First-principles data

WPtZn (F-43m); r2SCAN; calculated band gap: 0.00 eV
Ba2TiNbO6 (Fm-3m); r2SCAN; formation energy: -3.28 eV/atom
LaPt2Al (P63/mmc); r2SCAN; calculated band gap: 0.00 eV
Tl3HgRu4O14 (R-3m); r2SCAN; density: 8.95 g/cm³; energy above competing phases: -8 meV/atom; cohesive energy: 4.26 eV/atom; states at Fermi level: 0.27 per eV per atom